## pristine Pt(111), H2O adsorbed on a full inhibitor layer of butylphosphonic acid (bound by BuPO3H2 → PC4H10O3* + ½ H2; 4.8 per nm²), in-plane cell area 1.67 nm², pressure of the gas 10 Pa
transition-state theory on rev-vdW-DF2//r2SCAN+rVV10 results
remark: r2SCAN+rVV10 missed its lab check on layers' densities and losses
log10(equilibrium coverage) of the molecularly adsorbed species at 250 °C, as a fraction of sites and with reactions neglected: -9.1

## clean TiN(100) surface, diethylzinc adsorbed on a full inhibitor layer of aniline (bound by aniline → C6H6N* + ½ H2; 4.5 per nm²), in-plane cell area 1.78 nm², pressure of the gas 10 Pa
transition-state theory on rev-vdW-DF2//r2SCAN+rVV10 results
remark: not checked against measurements; with estimated vibrations
log10(equilibrium coverage) of the molecularly adsorbed species at 250 °C, as a fraction of sites and with reactions neglected: -10.1

## amorphous HfO₂ with 6.7×10¹⁴ OH/cm², B2H6 adsorbed, in-plane cell area 1.19 nm², pressure of the gas 10 Pa
transition-state theory on HSE06-D3(BJ)//r2SCAN+rVV10 results
remark: not checked against measurements; one patch of a glass that a learned potential made
log10(equilibrium coverage) of the molecularly adsorbed species at 250 °C, as a fraction of sites and with reactions neglected: -5.5

## α-cristobalite SiO2(101) with 4.9 Cl per nm², tetrakis(ethylmethylamido)hafnium adsorbed, 1.63 nm² cell, gas at 10 Pa
transition-state theory on optB88-vdW//r2SCAN+rVV10 results
remark: not checked against measurements
log10(equilibrium coverage) of the molecularly adsorbed species at 250 °C, as a fraction of sites and with reactions neglected: -6.8

## pristine Ru(0001), tetrakis(dimethylamido)hafnium adsorbed on a full inhibitor layer of phenol (bound by phenol → C6H5O* + ½ H2; 2.5 per nm²), less one molecule per cell,, in-plane cell area 1.57 nm², pressure of the gas 10 Pa
transition-state theory on rev-vdW-DF2//r2SCAN+rVV10 results
remark: not checked against measurements; with estimated vibrations
log10(equilibrium coverage) of the molecularly adsorbed species at 250 °C, as a fraction of sites and with reactions neglected: -7.4

## β-Si3N4(0001) with 6.0 Si-H and 6.0 NH per nm², tricarbonyl(trimethylenemethane)ruthenium adsorbed, 1.50 nm² cell, gas at 10 Pa
transition-state theory on HSE06-D3(BJ)//r2SCAN+rVV10 results
remark: not checked against measurements
log10(equilibrium coverage) of the molecularly adsorbed species at 250 °C, as a fraction of sites and with reactions neglected: -7.8

## hydroxylated monoclinic ZrO₂ (-111) surface with a bridging OH density of 4.5 nm⁻², tricarbonyl(trimethylenemethane)ruthenium adsorbed on a full inhibitor layer of ethanol (bound by EtOH + OH* → C2H5O* + H2O; 4.5 per nm²), in-plane cell area 1.33 nm², pressure of the gas 10 Pa
transition-state theory on optB88-vdW//r2SCAN+rVV10 results
remark: not checked against measurements; with estimated vibrations
log10(equilibrium coverage) of the molecularly adsorbed species at 250 °C, as a fraction of sites and with reactions neglected: -7.7

## pristine Cu(110), MoCl5 adsorbed, in-plane cell area 1.08 nm², pressure of the gas 10 Pa
transition-state theory on rev-vdW-DF2//r2SCAN+rVV10 results
remark: this method missed its lab check on desorption
log10(equilibrium coverage) of the molecularly adsorbed species at 250 °C, as a fraction of sites and with reactions neglected: 0.0

## a-Al₂O₃ (7.2 OH/nm²) bearing O-Co(C₅H₅)* formed by O-H* + Cp2Co → O-Co(C₅H₅)* + CpH, H2 adsorbed, in-plane cell area 1.11 nm², pressure of the gas 10 Pa
transition-state theory on rev-vdW-DF2//r2SCAN+rVV10 results
remark: not checked against measurements; includes a rearrangement of the surface; its electronic state is in doubt; one patch of a glass that a learned potential made; the precursor's own reaction is doubtful; the slab has a lower form
log10(equilibrium coverage) of the molecularly adsorbed species at 250 °C, as a fraction of sites and with reactions neglected: -10.0

## pristine W(110), tetrakis(dimethylamido)hafnium adsorbed on a full inhibitor layer of tris(dimethylamino)(methyl)silane (bound by SiMe(NMe2)3 → SiC5H15N2* + C2H6N*; 1.3 per nm²), less one molecule per cell,, in-plane cell area 1.48 nm², pressure of the gas 10 Pa
transition-state theory on r2SCAN+rVV10 results
remark: not checked against measurements; with estimated vibrations
log10(equilibrium coverage) of the molecularly adsorbed species at 250 °C, as a fraction of sites and with reactions neglected: 0.0

## wurtzite CoO(0001) with 5.7 bridging OH per nm² (a model of cobalt's native oxide), H2O adsorbed on a full inhibitor layer of 3-hexyne (bound by hexyne + H* → C6H11*; 2.8 per nm²), 1.40 nm² cell, gas at 10 Pa
transition-state theory on rev-vdW-DF2//r2SCAN+rVV10 results
remark: r2SCAN+rVV10 missed its lab check on layers' densities and losses; includes a rearrangement of the surface; this method nearly closes the oxide's gap
log10(equilibrium coverage) of the molecularly adsorbed species at 250 °C, as a fraction of sites and with reactions neglected: -6.4

## uncovered WC(0001) terminated by W, tetrakis(ethylmethylamido)hafnium adsorbed, in-plane cell area 0.88 nm², pressure of the gas 10 Pa
transition-state theory on optB88-vdW//r2SCAN+rVV10 results
remark: not checked against measurements; a lower, reacted state exists; crowded by its periodic images
log10(equilibrium coverage) of the molecularly adsorbed species at 250 °C, as a fraction of sites and with reactions neglected: 0.0

## amorphous Si₂N₂O with surface coverages of 1.7 nm⁻² for NH₂, 3.4 nm⁻² for OH and 3.4 nm⁻² for NH, tetrakis(dimethylamido)hafnium adsorbed on a full inhibitor layer of (dimethylamino)trimethylsilane (bound by SiMe3(NMe2) + H* → SiC3H9* + C2H7N; 2.5 per nm²), in-plane cell area 1.18 nm², pressure of the gas 10 Pa
transition-state theory on HSE06-D3(BJ)//r2SCAN+rVV10 results
remark: not checked against measurements; one patch of a glass that a learned potential made; the slab has a lower form; with estimated vibrations
log10(equilibrium coverage) of the molecularly adsorbed species at 250 °C, as a fraction of sites and with reactions neglected: -9.3

## amorphous MoO₃ slab with a surface OH density of 4.1 per nm², modeling the native oxide on molybdenum, bis(ethylcyclopentadienyl)ruthenium adsorbed on a full inhibitor layer of ethanol (bound by EtOH + OH* → C2H5O* + H2O; 3.4 per nm²), less one molecule per cell,, in-plane cell area 1.46 nm², pressure of the gas 10 Pa
transition-state theory on r2SCAN+rVV10 results
remark: not checked against measurements; one patch of a glass that a learned potential made; the adsorbed precursor is ionized, so this holds only at about one per cell; with estimated vibrations
log10(equilibrium coverage) of the molecularly adsorbed species at 250 °C, as a fraction of sites and with reactions neglected: -3.3

## (2×1)-reconstructed Si₀.₅Ge₀.₅(100) with each dimer atom capped by one H, MoO2Cl2 adsorbed, in-plane cell area 1.22 nm², pressure of the gas 10 Pa
transition-state theory on optB88-vdW//r2SCAN+rVV10 results
remark: not checked against measurements; one random arrangement of the alloy
log10(equilibrium coverage) of the molecularly adsorbed species at 250 °C, as a fraction of sites and with reactions neglected: -8.3

## Si(110):H with one Si–H bond per top-layer atom, GeCl4 adsorbed, in-plane cell area 1.25 nm², pressure of the gas 10 Pa
transition-state theory on optB88-vdW//r2SCAN+rVV10 results
remark: not checked against measurements
log10(equilibrium coverage) of the molecularly adsorbed species at 250 °C, as a fraction of sites and with reactions neglected: -8.4

## Cu2O(100) with 5.6 bridging OH per nm² (a model of copper's native oxide), carrying the product of MoCp2H2 → MoH(C5H5)2* + H*, H2 adsorbed, in-plane cell area 1.43 nm², pressure of the gas 10 Pa
transition-state theory on optB88-vdW//r2SCAN+rVV10 results
remark: not checked against measurements
log10(equilibrium coverage) of the molecularly adsorbed species at 250 °C, as a fraction of sites and with reactions neglected: -7.0

## hexagonal La₂O₃(0001) surface with a hydroxyl density of 10.0 OH/nm², MoO2Cl2 adsorbed on a full inhibitor layer of butanethiol (bound by BuSH + OH* → C4H9S* + H2O; 5.8 per nm²), in-plane cell area 1.20 nm², pressure of the gas 10 Pa
transition-state theory on HSE06-D3(BJ)//r2SCAN+rVV10 results
remark: not checked against measurements; the slab has a lower form; the surface has many forms, and lower ones may exist; with estimated vibrations
log10(equilibrium coverage) of the molecularly adsorbed species at 400 °C, as a fraction of sites and with reactions neglected: -10.8

## pristine Co(0001), MoO2Cl2 adsorbed on a full inhibitor layer of butylphosphonic acid (bound by BuPO3H2 → PC4H10O3* + ½ H2; 5.4 per nm²), less one molecule per cell,, in-plane cell area 1.47 nm², pressure of the gas 10 Pa
transition-state theory on optB88-vdW//r2SCAN+rVV10 results
remark: not checked against measurements; it binds more strongly between the inhibitors; rates may be too high at low temperature; with estimated vibrations
log10(equilibrium coverage) of the molecularly adsorbed species at 400 °C, as a fraction of sites and with reactions neglected: -6.6